* IrO3 on Ir(211): rev-vdW-DF2 shortest bond from adsorbate Ir to surface Ir 2.76 Å, nearest surface Ir distance from adsorbate O 1.89 Å, maximum Ir–O bond distance in the adsorbate 1.95 Å
* IrHF5 adsorbed on Al/Ir-terminated IrAl(110): rev-vdW-DF2 (remark: some starts fell apart, so it may be short-lived) shortest bond from adsorbate Ir to surface Ir 2.66 Å, nearest surface Al distance from adsorbate F 1.85 Å, nearest surface Ir distance from adsorbate H 1.64 Å, nearest surface Al distance from adsorbate H 2.03 Å, maximum Ir–F bond distance in the adsorbate 2.09 Å, intramolecular Ir–H bond length of the adsorbed species 1.76 Å
* adsorbed IrF4 on the Si-terminated (011) facet of IrSi (axes chosen so that b < a < c): rev-vdW-DF2 (remark: some starts fell apart, so it may be short-lived) shortest bond from adsorbate Ir to surface Ir 2.62 Å, nearest surface Si distance from adsorbate Ir 2.98 Å, nearest surface Si distance from adsorbate F 1.71 Å, maximum Ir–F bond distance in the adsorbate 2.18 Å